thermal ALD of Cu on Cu(111) from Cu(hfac)(cod), then O3 (doses: 10 Pa for 2 s then 100 Pa for 10 s, with 5 s purges, cod: 1,5-cyclooctadiene, hfac: hexafluoroacetylacetonate) was studied in a mean-field microkinetic model on rev-vdW-DF2 (worse than guessing on published processes) (remark: this model missed its lab check; the growth of metal is probably false, as such processes give oxides; the precursor already loosens a ligand as it lands; the model has no sink for the precursor's carbon, so any that stays limits growth; saturation is unsure, as dense layers rebuild the surface; no growth of Cu, with solid C favoured; that may be false, as this functional puts deposition too far uphill), where its net Cu growth per cycle (100 °C) equals 0.00 atoms/nm², its net Cu growth per cycle (200 °C) equals 0.00 atoms/nm², its net Cu growth per cycle (300 °C) equals 0.00 atoms/nm² and its net Cu growth per cycle (400 °C) equals 0.00 atoms/nm².